With optB86b-vdW, we obtain for a parallel bilayer of Bi2Se3 in AbCaB BcAbC stacking (sites lettered from the bottom, anions in capitals) (remark: not checked against measurements; sensitive to the choice of valence shells) an energy relative to AbCaB CaBcA stacking of 132.55 meV per unit cell and a distance from the top atomic plane of the lower layer to the bottom atomic plane of the upper layer of 3.588 Å.